Calculated properties

| compound | space group | theory | result | measured |
|---|---|---|---|---|
| trigonal Au₃CuSn₄ | P3̄m1, #164 | DFT (PBE) | density 10.35 g cm⁻³; average nearest-neighbor distance ⟨dNN⟩ 2.766 Å; lattice parameter a 4.364 Å; lattice constant c 10.99 Å; average distance d_avg from Cu to the 8 nearest atoms 2.755 Å; average distance d_avg from Au to the 8 nearest atoms 2.868 Å | - |
| monoclinic SiGe₄C | Cm, #8 | DFT (PBEsol) | density 4.887 g cm⁻³; average nearest-neighbor distance ⟨dNN⟩ 2.162 Å; lattice parameter a 19.59 Å; b 3.572 Å; lattice constant c 6.847 Å; conventional-cell β 110.3 deg | - |
| pyrite-type TiO₂ | - | DFT (PBEsol) | density 4.654 g cm⁻³; average nearest-neighbor distance ⟨dNN⟩ 1.980 Å; lattice parameter a 4.849 Å; average distance d_avg from Ti to the 6 nearest atoms 1.980 Å | TiO2 (phase not stated): density 4.24 g/cm³ (ceramic, true density) |
| cubic SnTiBa₂O₆ | Fm3̄m, #225 | DFT-LDA | density 6.905 g cm⁻³; average nearest-neighbor distance ⟨dNN⟩ 2.144 Å; lattice parameter a 8.025 Å; average distance d_avg from Sn to the 6 nearest atoms 2.053 Å; average distance d_avg from Ti to the 6 nearest atoms 1.959 Å | - |
| trigonal Sn₄Ge₈Se₃STe₈ | P3m1, #156 | DFT (PBE) | density 5.746 g cm⁻³; average nearest-neighbor distance ⟨dNN⟩ 2.826 Å; lattice parameter a 8.452 Å; lattice constant c 10.96 Å; average distance d_avg from Se to the 6 nearest atoms 2.999 Å; average distance d_avg from S to the 6 nearest atoms 2.971 Å | - |
| monoclinic SnZr₂GeO₈ | P2/m, #10 | DFT (PBEsol) | density 5.870 g cm⁻³; average nearest-neighbor distance ⟨dNN⟩ 2.000 Å; lattice parameter a 4.740 Å; b 3.149 Å; lattice constant c 9.511 Å; conventional-cell β 91.07 deg | - |
| Sc2MgZnAl2O8 | Imm2 | DFT-LDA | density 4.133 g cm⁻³; average nearest-neighbor distance ⟨dNN⟩ 1.942 Å; lattice parameter a 5.798 Å; b 5.999 Å; lattice constant c 8.352 Å; average distance d_avg from Zn to the 4 nearest atoms 1.974 Å | - |
| orthorhombic Pt₄ZnLa | Cmmm, #65 | DFT (PBEsol) | density 15.23 g cm⁻³; average nearest-neighbor distance ⟨dNN⟩ 2.688 Å; lattice parameter a 5.469 Å; b 8.914 Å; lattice constant c 4.405 Å; average distance d_avg from Zn to the 6 nearest atoms 2.627 Å | - |
| rhombohedral NbTaNa₂O₆ | R3, #146 | DFT (PBEsol) | density 5.806 g cm⁻³; average nearest-neighbor distance ⟨dNN⟩ 2.020 Å; lattice parameter a 5.493 Å; lattice constant c 13.66 Å; average distance d_avg from Na to the 6 nearest atoms 2.505 Å | - |
| BeGeAsP | Pm | DFT (PBE) | density 4.077 g cm⁻³; average nearest-neighbor distance ⟨dNN⟩ 2.265 Å; lattice parameter a 6.539 Å; b 3.782 Å; lattice constant c 6.557 Å; conventional-cell β 109.6 deg | - |
| monoclinic SnZr₂TiS₈ | C2/m, #12 | DFT (PBEsol) | density 3.801 g cm⁻³; average nearest-neighbor distance ⟨dNN⟩ 2.486 Å; lattice parameter a 12.16 Å; b 7.262 Å; lattice constant c 7.154 Å; conventional-cell β 123.1 deg | - |
| Cd3TeSe2 | Cm | DFT (PBEsol) | density 5.713 g cm⁻³; average nearest-neighbor distance ⟨dNN⟩ 2.664 Å; lattice parameter a 22.84 Å; b 4.405 Å; lattice constant c 7.195 Å; conventional-cell β 90.02 deg | - |
| TeSe11 | C2 | r2SCAN+D3(BJ) | density 4.983 g cm⁻³; average nearest-neighbor distance ⟨dNN⟩ 2.403 Å; lattice parameter a 15.06 Å; b 8.657 Å; lattice constant c 5.093 Å; conventional-cell β 90.13 deg | - |
| cubic Cd₄SeS₃ | P4̄3m, #215 | DFT (PBEsol) | density 5.060 g cm⁻³; average nearest-neighbor distance ⟨dNN⟩ 2.544 Å; lattice parameter a 5.897 Å; average distance d_avg from Se to the 4 nearest atoms 2.615 Å; average distance d_avg from S to the 4 nearest atoms 2.533 Å | - |
| monoclinic Al₂ScN₃ | Cc, #9 | DFT (PBE) | density 3.344 g cm⁻³; average nearest-neighbor distance ⟨dNN⟩ 1.929 Å; lattice parameter a 9.917 Å; b 5.737 Å; lattice constant c 5.929 Å; conventional-cell β 123.9 deg | - |
| trigonal Ir₂AgMn₉N₃ | P3̄m1, #164 | DFT (PBE) | density 9.343 g cm⁻³; average nearest-neighbor distance ⟨dNN⟩ 2.123 Å; lattice parameter a 5.559 Å; lattice constant c 6.832 Å; average distance d_avg from Ir to the 12 nearest atoms 2.771 Å; average distance d_avg from Ag to the 12 nearest atoms 2.808 Å | - |